Calculated properties

## ordered Hg₀.₅Zn₀.₅Te [P4̄m2], Te_{Zn} center
DD-RSH-CAM results
remark: further charges may be stable
transition level above valence band (+2/+1): 0.11 eV
transition level below conduction band (+2/+1): 1.15 eV
transition level above valence band (+1/0): 0.32 eV
transition level below conduction band (+1/0): 0.93 eV

## MgCd2Te3 [Cc], interstitial Cd
HSE06 results
remark: further charges may be stable
transition level above valence band (+2/+1): 1.65 eV
transition level below conduction band (+2/+1): 0.50 eV
transition level above valence band (+1/0): 1.82 eV
transition level below conduction band (+1/0): 0.33 eV

## Pd₃P₂S₈ [P3̄m1], Hᵢ center
r2SCAN+rVV10 with HSE06 band edges results
remark: further charges may be stable
transition level above valence band (+1/-1): 1.79 eV
transition level below conduction band (+1/-1): 0.80 eV

## IrSbS [Pbca], N on S's site
r2SCAN with HSE06 band edges results
transition level above valence band (+1/0): 0.56 eV
transition level below conduction band (+1/0): 1.53 eV
transition level above valence band (0/-1): 0.66 eV
transition level below conduction band (0/-1): 1.43 eV

## Ti₃O₃N₂ [Cm], C_{O} center, site 2a at 0.11 0 0.18
r2SCAN with HSE06 band edges results
remark: further charges may be stable
transition level above valence band (+4/-2): 2.11 eV
transition level below conduction band (+4/-2): 0.87 eV

## Al4CO4 [Cmc21], C vacancy
DD-RSH-CAM results
remark: further charges may be stable
transition level above valence band (+2/+1): 3.45 eV
transition level below conduction band (+2/+1): 3.27 eV
transition level above valence band (+1/0): 4.13 eV
transition level below conduction band (+1/0): 2.59 eV
transition level above valence band (0/-1): 5.59 eV
transition level below conduction band (0/-1): 1.13 eV

## Ca2MgWO6 [P21/c], Mg vacancy
HSE06 results
remark: further charges may be stable
transition level above valence band (+4/+2): 1.16 eV
transition level below conduction band (+4/+2): 3.69 eV
transition level above valence band (+2/-2): 1.53 eV
transition level below conduction band (+2/-2): 3.31 eV

## Zn₃Te₂Se [Cc], N_{Te} center, site 4a at 0.39 0.25 0.64
r2SCAN+rVV10 with HSE06 band edges results
transition level above valence band (0/-1): 0.06 eV
transition level below conduction band (0/-1): 2.17 eV

## wurtzite AlN, (V_{N}–Be_{Al}) defect complex
PBE0 results
transition level above valence band (+2/+1): 1.96 eV
transition level above valence band (+1/0): 2.12 eV
transition level above valence band (0/-1): 5.48 eV

## kesterite Ag2ZnSiSe4, Sm on Ag's site, site 2c at 0 0.5 0.25
HSE06 results
remark: further charges may be stable; 4f levels left out
transition level above valence band (+2/+1): 1.54 eV
transition level below conduction band (+2/+1): 0.43 eV

## LaY₇O₁₂ [C2/c], Mg_{La} center
HSE06 results
transition level above valence band (+1/-1): 0.90 eV
transition level below conduction band (+1/-1): 4.67 eV

## La₃CuSiSe₇ [P6₃], V_{La} center
r2SCAN+rVV10 with HSE06 band edges results
remark: further charges may be stable
transition level above valence band (+1/-2): 0.44 eV
transition level below conduction band (+1/-2): 1.83 eV
transition level above valence band (-2/-3): 1.19 eV
transition level below conduction band (-2/-3): 1.09 eV

## tetragonal LaVO₄, Zr_{La} center
HSE06 results
remark: further charges may be stable
transition level above valence band (+1/0): 3.69 eV
transition level below conduction band (+1/0): 0.90 eV

## Ba(OH)I [Pnma], I on O's site
HSE06 results
transition level above valence band (+1/-1): 2.73 eV
transition level below conduction band (+1/-1): 2.55 eV

## Tl3Cu3Ta2S8 [C2], N on S's site, site 4c at 0.17 1.0 0.93
r2SCAN+rVV10 with HSE06 band edges results
remark: further charges may be stable
transition level above valence band (0/-1): 0.43 eV
transition level below conduction band (0/-1): 2.19 eV

## monoclinic HfO₂ [P2₁/c], (S_{O}–F_{O}) defect complex
PBE0 results
remark: F_O–S_O(+5) may not be converged; a level of F_O–S_O may be missing
transition level above valence band (+5/+3): 1.60 eV